Compound & Symmetry & Case & Functional & Remark & Result & experiment \\
\hline
Al$_5$PAs$_3$Sb & R3m, no. 160 & (11$\bar{2}$0) slab, film 8.2 angstroms in thickness & DFT (LDA) & - & theoretical lowest direct band-gap energy E$_{dir}$ 1.236 eV & - \\
GeBiSbTe4 & - & atomically thin sheet & RPBE & doubtful & electron affinity χ 3.87 eV & - \\
Sn$_3$PbSeS$_3$ & P4/mmm, no. 123 & - & vdW-DF2 & - & isotropic shear modulus μ (Hill approximation) 25.66 GPa; modulus of elasticity (Hill average) 64.23 GPa; ν$_H$ 0.252; longitudinal acoustic velocity (polycrystalline average) 3.885 km/s; shear sound speed (polycrystalline) 2.238 km/s; Debye temperature from elastic constants 238.3 K & - \\
Ga2AlSb3 & P3m1 & (11-20) surface, 4.4 Å film & DFT-r2SCAN & - & surface energy γ 0.48 J/m^2 & - \\
intermetallic TiW & Cmmm, no. 65 & - & DFT-PBEsol & - & lattice parameter a 3.137 Å; cell length b 4.503 Å; cell parameter along the c axis 4.424 Å; density 12.31 g cm⁻³; mean nearest-neighbour distance 2.711 Å; minimum nearest-neighbour distance 2.711 Å & - \\
indium arsenide (InAs) & Pa$\bar{3}$, no. 205 & - & DFT-r2SCAN & - & formation energy per atom -0.27 eV atom⁻¹ & InAs (F-43m): formation enthalpy = -58.6 kJ/mol (298 K) \\
intermetallic LaGa$_2$ & Imma, no. 74 & - & optB86b-vdW & - & DOS within ~0.2 eV of E$_F$ 0.624 states/eV per atom & - \\
ordered MoS$_{0.5}$Se$_{1.5}$ & P3m1, no. 156 & Cr substitutional on Mo (next to 6 Se), doped with 12.5% chromium & rev-vdW-DF2 & doubtful & lattice parameter a 3.257 Å; cell parameter along the c axis 12.82 Å; mean dopant-site bond length (CN = 6) 2.456 Å; per-atom volume change ΔV/V$_0$ -0.969 % & - \\
W$_3$MoSe$_4$Te$_4$ & Cm, no. 8 & neutral vacancy on the W sublattice (next to 5 Se and 1 Te), supercell size: 24 atoms, reference: pure elements & DFT-PBE & doubtful: it includes the strain energy of another functional's geometry & energy of formation 3.73 eV & - \\
scandium indium oxide (ScInO$_3$) & R3c, no. 161 & - & DFT-PBE & - & lattice parameter a 5.454 Å; cell parameter along the c axis 14.60 Å; density 5.505 g cm⁻³; mean nearest-neighbour distance 2.090 Å; avg. distance from Sc to its 6 NNs 2.147 Å & - \\
titanium niobium germanide (TiNbGe$_2$) & Cmmm, no. 65 & - & revTPSS & - & DOS within ~0.4 eV of E$_F$ 0.569 states/eV per atom & - \\
ordered Hf$_{0.5}$Zr$_{0.5}$O$_2$ & I4$_1$/a, no. 88 & neutral vacancy on the Hf sublattice, supercell size: 24 atoms, reference: pure elements & DFT-PBE & doubtful: it includes the strain energy of another functional's geometry & energy of formation 16.45 eV & - \\
tin silicide (SnSi$_2$) & I4/mmm, no. 139 & - & DFT-PBEsol & - & DOS within ~0.4 eV of E$_F$ 0.440 states/eV per atom & - \\
RuIr & P4/mmm & - & DFT-PBE & - & mean atomic volume 14.1 A^3/atom & - \\
scandium indium nitride (Sc$_4$In$_3$N$_7$) & Cm, no. 8 & neutral Sc on the In site (site 3 of 3), supercell size: 42 atoms, reference: pure elements & DFT-PBEsol & - & energy of formation -4.23 eV & - \\
SnSTe & P3m1, no. 156 & - & DFT (LDA) & - & theoretical electronic band gap 0.00 eV & - \\
Ni$_2$AsBi & P$\bar{6}$m2, no. 187 & In substitutional on Bi, sublattice concentration 1/8 & DFT-PBEsol & - & substitution energy E$_{sub}$ -0.42 eV & - \\
ordered Si$_{0.5}$Ge$_{0.5}$ & P3m1, no. 156 & (11$\bar{2}$0) slab, slab thickness 8.0 Å, H-passivated & r2SCAN+SOC & doubtful: it includes the strain energy of another functional's geometry & surface energy γ relative to the bulk crystal and gas-phase H$_2$ 0.224 J/m^2 & - \\
ordered In$_{0.5}$Al$_{0.5}$Sb & P$\bar{4}$m2, no. 115 & neutral Sb on the In site, supercell size: 32 atoms, reference: pure elements & MACE-MPA-0 (machine-learned potential) & - & energy of formation 1.01 eV & - \\
strontianite (SrCO$_3$) & - & (010) slab, film 10.3 angstroms in thickness & DFT-PBE & - & electron affinity χ 2.33 eV & - \\
intermetallic MnFeNi & P3m1, no. 156 & - & DFT-PBEsol & - & C$_{33}$ 552.2 GPa; C$_{44}$ 116.5 GPa; ν$_H$ 0.281 & - \\
CdSn5S6 & Pm & - & rVV10 & - & lattice parameter a 6.018 Å; cell length b 4.090 Å; cell parameter along the c axis 12.36 Å & - \\
Hf4SeS7 & - & sheet & DFT-PBE & - & valence band maximum below the vacuum level 6.15 eV & - \\
rhombohedral BaTiO$_3$ & R3m, no. 160 & N substitutional on O, doped with 16.7% nitrogen & DFT-PBEsol & - & cell spin magnetic moment 1 μ_B; maximum local spin moment 0.611 μ_B & - \\